Q: What does GW (G₀W₀@HSE06) give for orthorhombic InB3N2P2 (Pmm2, #25) (+3% biaxial strain in the (010) plane, other dimensions held)?
A: The calculated smallest direct gap is 0.925 eV and the median energy of optical transitions is 2.913 eV.

Task: estimate the PET-OMat-S (machine-learned potential) result for Co2Pt2Cu3 (I4mm).
Answer: GH 72.27 GPa, VRH Young's modulus 189.7 GPa, elastic stiffness coefficient c11 293.0 GPa, elastic stiffness coefficient c12 89.37 GPa, elastic stiffness coefficient c13 143.8 GPa and elastic stiffness coefficient c33 191.4 GPa

Q: What does DFT-LDA give for tetragonal ordered Sn0.2Si0.8 (I-4m2, #119)?
A: The volume per atom is 21.9 Å^3/atom.

Q: What does HSE06 hybrid DFT give for rhombohedral Cd3Zn5Se4Te4 (R3m, #160)?
A: The calculated smallest direct gap is 0.933 eV.

Task: estimate the DFT (PBEsol) result for Si2CGe (Cm) (-0.75% biaxial strain in the (001) plane).
Answer: volume per atom 14.8 Å^3/atom

Task: estimate the DFT (PBEsol) result for Pb2Sn2MgSe5 (R3m).
Answer: calculated bandgap 0.00 eV

Q: What does GLLB-SC give for AlIn2Se3 (P1) (+1.2% uniaxial strain along [010])?
A: The calculated bandgap is 1.88 eV.

Task: estimate the r2SCAN meta-GGA result for orthorhombic RbHg2AlTe4 (I222, #23).
Answer: volume per atom 38.1 Å^3/atom

Q: What does MACE-MPA-0 (machine-learned potential) give for monoclinic In4SiO8 (C2/m, #12)?
A: The wavenumber of the lowest-lying optical phonon at the Brillouin zone centre (negative if imaginary) is -286.2 cm⁻¹.

Task: estimate the SevenNet-0 (machine-learned potential) result for rhombohedral Pd2Fe3Ni2 (R3m, #160).
Answer: K0 120 GPa

Q: What does r2SCAN+D3(BJ) give for tetragonal Sc4ZrCd5 (P4/mmm, #123) (on the lattice of Sc4ZrZn5)?
A: The electronic density of states near the Fermi level (within about 0.2 eV) is 0.907 states/eV per atom.

Q: What does DFT (PBEsol) give for monoclinic Au2CuSn4 (C2/m, #12) (+4.5% biaxial strain in the (010) plane)?
A: The volume per atom is 22.7 Å^3/atom.

Q: What does DFT-LDA give for monoclinic wolframite-type CuWO4 (remark: not the ground state)?
A: The magnetic moment is 0.00 Bohr magnetons per atom.

Task: estimate the HSE06 hybrid DFT result for orthorhombic CrMoAs2 (Pmc2_1, #26) (at 8 GPa).
Answer: calculated bandgap 0.00 eV

Q: What does DFT-LDA give for rhombohedral Ca2CuRh3 (R-3m, #166)?
A: The electronic density of states near the Fermi level (within about 0.2 eV) is 1.007 states/eV per atom.

Q: What does r2SCAN meta-GGA give for Fe2C (I4/mcm)?
A: The electronic density of states near the Fermi level (within about 0.2 eV) is 0.694 states/eV per atom, the spin polarization near the Fermi level is -7.78 % and the maximum site-projected spin moment is 2.453 Bohr magnetons.

Q: What does r2SCAN meta-GGA give for monoclinic PtGe3SSe3 (Cm, #8) (remark: doubtful: it relaxed to a cell whose proportions differ from the given one's by over 8%)?
A: The wavenumber of the lowest-lying optical phonon at the Brillouin zone centre (negative if imaginary) is 34.14 cm⁻¹.

Task: estimate the DFT (PBEsol) result for PdSi3 (Pmmn).
Answer: enthalpy of formation -0.08 eV/atom

Task: estimate the r2SCAN+D3(BJ) result for triclinic C3H6Cl6Si3 (P-1, #2) (at 0.5 GPa).
Answer: wavenumber of the lowest-lying optical phonon at the Brillouin zone centre (negative if imaginary) 42.99 cm⁻¹

Q: What does r2SCAN+SOC give for VCo (Pm-3m) (+3% uniaxial strain along [111], other dimensions held)?
A: The magnetic moment is 0.98 Bohr magnetons per atom.

Task: estimate the DFT (PBEsol) result for cubic Zn6MnO8 (Fm-3m, #225).
Answer: volume per atom 10.1 Å^3/atom

Q: What does DFT (PBEsol) give for monoclinic BaSrMg4O6 (C2/m, #12)?
A: The mass density is 4.729 g/cc, the mean nearest-neighbor separation is 2.222 Å, the a is 17.12 Å, the cell length b is 3.233 Å, the lattice parameter c is 5.613 Å and the conventional unit cell angle β is 109.0 °.

Q: What does DFT (PBEsol) give for hexagonal NbC2 (P6/mmm, #191)?
A: The electronic density of states near the Fermi level (within about 0.2 eV) is 0.447 states/eV per atom and the mean Fermi velocity ⟨vF⟩ is 8.431 10⁵ m/s.

Q: What does r2SCAN meta-GGA give for trigonal Mn2FePtNi2 (P3m1, #156)?
A: The electronic density of states near the Fermi level (within about 0.2 eV) is 0.597 states/eV per atom, the spin polarization near the Fermi level is -53.44 % and the maximum site-projected spin moment is 3.806 Bohr magnetons.

Task: estimate the r2SCAN meta-GGA result for monoclinic Ni3AgSb2Bi (Cm, #8).
Answer: electronic density of states near the Fermi level (within about 0.2 eV) 0.412 states/eV per atom

Q: What does r2SCAN meta-GGA give for tetragonal YbFCl (P4/nmm, #129) (at 6 GPa) (remark: doubtful: two programs disagree under PBEsol)?
A: The volume per atom is 14.7 Å^3/atom.

Q: What does DFT (PBEsol) give for tetragonal Ba2SrRuSe6 (I4/m, #87)?
A: The volume per atom is 27.8 Å^3/atom.

Q: What does HSE06+D3(BJ) give for trigonal MoWZr2S8 (P3m1, #156)?
A: The volume per atom is 18.8 Å^3/atom.

Task: estimate the r2SCAN meta-GGA result for tetragonal Ag12NiIn3 (P4/mmm, #123) (+2.4% uniaxial strain along [001]).
Answer: a 4.136 Å, lattice parameter c 16.59 Å, mass density 9.936 g/cc, mean nearest-neighbor separation 2.872 Å, minimum first-shell coordination distance d_min of Ni 2.784 Å and distance from Ni to its farthest first-shell neighbor 2.924 Å

Task: estimate the PET-MAD-S 1.6 (machine-learned potential) result for orthorhombic NiPdPb2O8 (Imm2, #44).
Answer: volume per atom 11.8 Å^3/atom

Q: What does HSE06+D3 give for TaNbI6Br2 (C2) (-0.75% uniaxial strain along [010])?
A: The volume per atom is 35.9 Å^3/atom.

Q: What does HSE06 hybrid DFT give for tetragonal ordered Mo3Sn0.5Si0.5 (P4/mmm, #123)?
A: The elastic stiffness coefficient c33 is 310.3 GPa, the elastic stiffness coefficient c44 is 112.7 GPa, the Hill-averaged Poisson ratio is 0.364, the longitudinal acoustic velocity (polycrystalline average) is 5.952 km s⁻¹, the shear sound speed (polycrystalline) is 2.751 km s⁻¹ and the ΘD (elastic) is 370.3 K.